formula, symmetry, case, theory, remark, result
tetragonal Ni4Pd3Mn, I4/mmm, -, PBEsol+SOC, -, N(E) within ~0.2 eV of E_F 1.276 states/eV per atom; largest local magnetic moment (spin contribution) 3.436 μB; maximum absolute local orbital moment 0.044 μB
hexagonal In3AuPt2Y3, P-62m, -, HSEsol, -, N(E) within ~0.2 eV of E_F 0.362 states/eV per atom
V5Pb, Cmmm, -, HSE06, -, N(E) within ~0.2 eV of E_F 0.548 states/eV per atom; Voigt–Reuss–Hill shear modulus 77.89 GPa; Young's modulus (Voigt–Reuss–Hill average) 204.1 GPa; Poisson's ratio (Voigt–Reuss–Hill average) 0.310; longitudinal sound speed in the polycrystalline material 5.689 km/s; polycrystalline shear wave velocity 2.984 km/s
B2 RuAl, Pm-3m, +1.5% shear strain between [001] and [110], AM05, -, N(E) within ~0.2 eV of E_F 0.771 states/eV per atom; mean Fermi velocity ⟨v_F⟩ 5.700 10⁵ m/s; strain energy 1.324 meV atom⁻¹; shear stress τ 2.153 GPa
monoclinic Cr2V2C3, C2/m, -, mBEEF, -, N(E) within ~0.2 eV of E_F 0.640 states/eV per atom
TiSe2, P63mc, +1.6% biaxial strain in the (0001) plane, N12, "doubtful: the average over energy may be far from the value at the Fermi level itself, and can even change the other way", N(E) within ~0.2 eV of E_F 0.371 states/eV per atom
cubic Sc6Mg2O, Fm-3m, -1.2% biaxial strain in the (001) plane, PBEsol, -, N(E) within ~0.2 eV of E_F 1.081 states/eV per atom; strain energy 2.291 meV atom⁻¹; mean in-plane stress σ_∥ (positive = tensile) -1.386 GPa
monoclinic Sc4AsS4, C2/m, +3% uniaxial strain along [100], PBEsol, -, N(E) within ~0.2 eV of E_F 0.260 states/eV per atom; strain energy 5.391 meV atom⁻¹; tension-positive uniaxial stress 2.896 GPa
hexagonal AlCu2Ca, P63/mmc, -, r2SCAN, -, N(E) within ~0.2 eV of E_F 0.400 states/eV per atom
monoclinic Fe2YLaCSi2, Cm, "+2.4% uniaxial strain along [010], other dimensions held", PBEsol, -, N(E) within ~0.2 eV of E_F 0.486 states/eV per atom; strain energy 7.104 meV atom⁻¹; tension-positive uniaxial stress 5.810 GPa
hexagonal SiSe2, P63/mmc, -, HSE06+D3(BJ), doubtful: it relaxed to a cell whose proportions differ from the given one's by over 8%, N(E) within ~0.2 eV of E_F 0.194 states/eV per atom; total-energy difference E − E_I-42d 503.0 meV atom⁻¹
cubic Ru6Sc2B, Fm-3m, -, HSE06, -, N(E) within ~0.2 eV of E_F 0.692 states/eV per atom